DFT results

tetragonal ZnCuAgGeTe₄ [I4̄], biaxially strained by -0.75% in the (001) plane by MACE-MPA-0 (machine-learned potential) => energy relative to the unstrained structure 0.425 meV atom⁻¹, mean in-plane normal stress in the tension-positive convention -0.301 GPa
tetragonal In₂CuAgTe₄ [I4̄2m], biaxially strained by -1% in the (001) plane by N12 => energy relative to the unstrained structure 1.140 meV atom⁻¹, mean in-plane normal stress in the tension-positive convention -0.515 GPa
r-boron nitride, uniaxially strained by +1.5% along [112̄0] by GFN1-xTB (tight binding) => energy relative to the unstrained structure 4.871 meV atom⁻¹, axial stress under uniaxial loading (tensile positive) 11.15 GPa
orthorhombic scandium monogermanide [Cmcm], under +4.5% shear between [001] and [100] by PET-OMAD-S (machine-learned potential) => energy relative to the unstrained structure 11.94 meV atom⁻¹, shear component of the stress tensor 4.604 GPa
tetragonal ordered Cd₀.₂₅Zn₀.₇₅Se [P4̄m2], +1.5% (110) biaxial strain, out-of-plane dimension fixed by MS-PBEl => energy relative to the unstrained structure 5.376 meV atom⁻¹, mean in-plane normal stress in the tension-positive convention 2.061 GPa
rhombohedral ZnHg₂BeTe₄ [R3m], biaxially strained by +2.4% in the (101̄0) plane by PBEsol => energy relative to the unstrained structure 8.216 meV atom⁻¹, mean in-plane normal stress in the tension-positive convention 1.829 GPa
tetragonal Hg₂AgBSe₄ [I4̄], biaxially strained by -0.8% in the (001) plane by MACE-MPA-0 (machine-learned potential) => energy relative to the unstrained structure 0.428 meV atom⁻¹, mean in-plane normal stress in the tension-positive convention -0.346 GPa
SrZrO3 [Pnma], -1% biaxial strain in the (001) plane by r2SCAN => energy relative to the unstrained structure 2.509 meV atom⁻¹, mean in-plane normal stress in the tension-positive convention -2.925 GPa